Fm-3m Ag(110) on top of I-42d ZnSnAs2(100), lattice match 3 by r2SCAN+rVV10 => shortest interatomic distance across the interface 2.59 Å, dipole potential step across the interface 0.193 eV
Fm-3m SrSe(100) on P4/nmm LaOF(001) by r2SCAN+rVV10 => ideal work of separation (W_sep) 0.854 J m-2, shortest interatomic distance across the interface 2.35 Å, dipole potential step across the interface -0.636 eV
P42/mnm MoO2(101) on F-43m GaP(110) by r2SCAN+rVV10 => shortest interatomic distance across the interface 1.67 Å, dipole potential step across the interface -1.01 eV
Ir(111) on CaZrO3(001) (orthorhombic perovskite structure) by r2SCAN+rVV10 (remark: this method failed a lab check: a work of adhesion's change between two substrates) => separation work 1.57 J m-2, Wad (capped at 2γ_metal) 1.57 J m-2, Young contact angle θY 117 degrees
C2/m AlNbO4(001) on top of P4_2/nmc ZrO2(101) by r2SCAN+rVV10 => ideal work of separation (W_sep) 1.75 J m-2, shortest interatomic distance across the interface 2.02 Å, dipole potential step across the interface 0.345 eV
RuEuSi2 (space group P2_1/m, monoclinic) by DFT-r2SCAN => ρ_calc 6.95 g/cm³, formation energy with respect to competing phases -23 meV per atom, cohesive energy Ec 5.22 eV per atom, electronic DOS g(EF) 0.61 per eV per atom
Fm-3m Cu(111) on top of P-1 HfZrO4(110) [baddeleyite (110)], lattice match 4 by r2SCAN+rVV10 (remark: this method failed a lab check: work of separation) => ideal work of separation (W_sep) 1.11 J m-2
Fd-3m Ge(111) on top of Cccm SrGa2Te4(110), lattice match 2 by r2SCAN+rVV10 => ideal work of separation (W_sep) 1.26 J m-2, shortest interatomic distance across the interface 2.47 Å, dipole potential step across the interface -0.0120 eV
InGaAs2(001) covered by Er by r2SCAN with HSE06 band edges (remark: this method failed a lab check: a barrier's change between two contacts on one III–V crystal; this method failed a lab check: a barrier's change between two nitrides or other such compounds on Si or Ge; 4f levels left out) => n-type SBH -0.410 eV, p-type SBH 0.929 eV
MgGa2GeO6 (space group P21/c), (110) surface by DFT-r2SCAN => surface formation energy 0.92 J m-2
vertical WSi2N4/GaTe heterostructure of monolayers by HSE06 with r2SCAN's spin-orbit shift => calculated bandgap of GaTe 2.11 eV, calculated bandgap of WSi2N4 2.73 eV
vertical CH/MgAl2S4 heterostructure of monolayers by HSE06 with r2SCAN's spin-orbit shift => calculated bandgap of MgAl2S4 3.02 eV, calculated bandgap of CH 4.32 eV